O + Pb system (two neutral atoms in free space), lowest electronic state found, head-on collision, by centre-of-mass energy; scalar-relativistic r2SCAN (remark: not checked against measurements; lacks spin-orbit coupling, which matters here); distance of closest approach at 1 eV 1.494 Å; distance of closest approach at 3 eV 1.451 Å; distance of closest approach at 10 eV 1.346 Å; distance of closest approach at 30 eV 1.187 Å; distance of closest approach at 100 eV 0.950 Å
surface reaction SiCl2I2(a) → SiClI2(a) + Cl(a) on the Si termination of hexagonal MoSi2(10-11); rev-vdW-DF2 (remark: not checked against measurements; the surface itself rearranges); ΔE of reaction with adsorbates at infinite separation -1.18 eV
β-Si3N4, O–vacancy complex (O_i–V_Si), charge -3, spin 1/2, about Cs symmetry, nucleus: Si with 4 N at 1.72 to 1.74 Å, 4.1 Å from the atom with the most spin, mean of 2 alike; HSE06 (remark: the isotropic part lacks core polarization); ²⁹Si A-tensor principal component of least magnitude -0.55 MHz; ²⁹Si principal hyperfine coupling constant (intermediate in magnitude) -0.79 MHz; ²⁹Si A-tensor eigenvalue of greatest magnitude -1.83 MHz
orthorhombic Y3Rh3Ga8 (Immm), r2SCAN structure, axes a < b < c; LAK; ρλ along the a axis at constant λ 18.2 ×10⁻¹⁶ Ω m²; ρλ along the b axis at constant λ 17.1 ×10⁻¹⁶ Ω m²; product of bulk resistivity and electron mean free path for current along c, with constant mean free path 30.5 ×10⁻¹⁶ Ω m²; ρλ (constant λ, from direction-averaged σ) 20.5 ×10⁻¹⁶ Ω m²
gas-phase reaction [B(CF3)3]2 → 2 B(CF3)3; PBE0-D3(BJ) (remark: not checked against measurements; a species has a lower, rearranged form; the dimer is a loose pair); reaction enthalpy for dissociation at 298 K 14.7 kJ/mol; ΔS_rxn at 298 K and 1 bar 173 J/(mol K)
gas-phase dissociative ionization e⁻ + GeH2MeCl → GeH2Me + Cl⁺ + 2 e⁻; B2GP-PLYP-D3(BJ)//ωB97X-D3(BJ) (remark: not checked against measurements); thermodynamic threshold energy at 0 K 17.11 eV
low-density non-crystalline InGaZnO4 (mass density 5.24 g/cm³), O atom (bonded to 1 In, 1 Ga and 1 Zn; to 2 In and 1 Ga without the defect; 2.85 Å from the defect) at interstitial H (charge -1; as a hydroxyl; nearest metals Zn at 2.6 Å, In at 2.7 Å, In at 2.7 Å, Ga at 3.0 Å and Ga at 3.3 Å); r2SCAN (remark: not checked against measurements; a learned potential made the glass; metals trap two of the electrons, and in HSE06 such forms are almost never as stable as charge +1; includes a lasting rearrangement of the glass; without the cell's charged background, about 0.2 eV higher per unit of positive charge; with the core hole its sign may differ); O 1s binding energy shift in the initial-state approximation, relative to the O mean in the pristine film -0.68 eV; initial-state ΔBE(O 1s) vs. the same atom without the defect -1.03 eV
reaction Ru(EtCp)2* + H* → Ru(EtCp)* + EtCpH* on Ru(10-15), EtCpH: 1-ethylcyclopentadiene; rev-vdW-DF2 (remark: this method missed its lab check; the saddle is only one stage's, and another may be higher; DFT didn't follow the whole path); activation energy E_a (reference: reactants adsorbed separately) 1.12 eV
O vacancy near the interface of amorphous SiO2 on monolayer MoS2, 2.5 Å into the amorphous SiO2 from interface 1, total charge 0, reaction: Si-Si + H2O → Si-OH + H-Si; HSE06+D3(BJ) + transition-state theory with a kT/h prefactor (remark: one path at one site in one model; the reactants have a lower arrangement; not checked against measurements); log10 of the zero-point-energy-corrected forward reaction frequency in Hz (s⁻¹) at 125 °C 1.3; log10 of the zero-point-energy-corrected forward reaction frequency in Hz (s⁻¹) at 400 °C 6.3
amorphous WO3 with 4.1 OH per nm² (a model of tungsten's native oxide), reaction [C2H3O2]* + MoO2Cl2 → Cl* + [C2H3O2]MoO2Cl at a full inhibitor layer of acetic acid (bound by AcOH + OH* → C2H3O2* + H2O; 3.4 per nm²), 1.46 nm² cell, gas at 10 Pa; transition-state theory on ωB97M-V//r2SCAN+rVV10 (remark: not checked against measurements; one patch of a glass that a learned potential made; with estimated vibrations); log k (base 10, k in s⁻¹) for the surface reaction from the adsorbed state at 400 °C -1.4
MnP-type RhSi(011) slab with one O-for-Si substitution 1.4 Å from its Si-terminated surface, axes b < a < c, O relaxes off the site; r2SCAN+rVV10 on rescaled rev-vdW-DF2 geometries (remark: the same calculation in rev-vdW-DF2 missed its lab check on pure metals); substitutional formation energy E_f (μ_O from gaseous H2O minus H2, μ_Si from bulk solid Si) 2.83 eV; segregation energy ΔE_seg referenced to a like site 4.2 Å beneath the surface (negative values favour this site) -1.11 eV
the aqueous cleavage of the Si-H bond of Si(OH)-H on an edge of a ten-atom cage cut from silicon and capped with H, as on a (100) face (a cluster model of silicon) by HF2⁻, 3 further explicit waters, etchant at 1 mol/L, associative path; ωB97M-V/SMD//B3LYP-D4 (remark: this method missed its lab check; the change with temperature is unreliable); overall free-energy barrier ΔG‡ (80 °C, largest climb from the reactants or any earlier minimum) 85.5 kJ/mol; log10(k_Eyring/s⁻¹) per bond at 80 °C with 1 mol/L etchant 0.2
aqueous half-reaction [Co(C6H5N3)(H2O)5]³⁺ + e⁻ ⇌ [Co(C6H5N3)(H2O)5]²⁺, ligand, in any protonation state: benzotriazole; ωB97M-V/SMD//B3LYP-D4 with 12 explicit outer waters (remark: the method's mean absolute error on like measurements is 0.19 V); E°_red (vs. SHE) 1.77 V
amorphous SiO2 with 4.1 OH/nm², reaction O-H* + Si2H6 → O-SiH3* + SiH4 (first ligand exchange), 1.45 nm² cell; ωB97M-V//r2SCAN+rVV10 (remark: r2SCAN+rVV10 missed its lab check on barriers; one patch of a glass that a learned potential made); ΔE‡ (from the adsorbed state) 1.98 eV; transition state energy with respect to the isolated reactants 1.41 eV; barrier for the back reaction of the adsorbed products 2.94 eV; overall reaction barrier, maximum energy rise from any state to a subsequent state, including product desorption 1.98 eV
free-standing (112) slab of tetragonal (P42/nmc) HfO2 with 8 cation layers, indexed on a 3.6 × 3.6 × 5.2 Å cell, with 3 × (O added as a peroxide) on each face per 36 Å² cell; PBEsol on r2SCAN+rVV10 geometries (remark: not checked against measurements; it may have no barrier to the lower form; only metastable); surface energy σ (mean of both faces, relative to the crystal and free O2 at 0 K) 1.96 J/m^2; total energy referenced to the bulk monoclinic (P21/c) crystal and isolated O2 molecules at T = 0 K 692.1 meV per cation; oxygen adsorption energy E_ads per adatom in the peroxo configuration, with respect to the clean film and O2 (exothermic if negative) 0.197 eV; absolute electrostatic potential energy difference between the vacuum regions on either side of the slab 0.00 eV
MoS2, S primary knock-on atom (PKA), 2H polytype, bonded to 3 Mo, 150-atom cell at 0 K, at r2SCAN+rVV10's lattice, kicked about 3° off [000-1], 128° from pointing at a bonded neighbour, on a line that passes 0.2 Å from the Mo atom 4.7 Å ahead, one trajectory after a recoil of 8.29 eV; r2SCAN molecular dynamics; E_pot(t = 39.35 fs) − E_pot(perfect crystal) 7.28 eV; E_pot(t = 60.58 fs) − E_pot(perfect crystal) 7.54 eV; E_pot(t = 87.12 fs) − E_pot(perfect crystal) 6.97 eV; E_pot(t = 134.9 fs) − E_pot(perfect crystal) 7.43 eV; E_pot(t = 198.6 fs) − E_pot(perfect crystal) 7.06 eV; E_pot(t = 294.15 fs) − E_pot(perfect crystal) 6.80 eV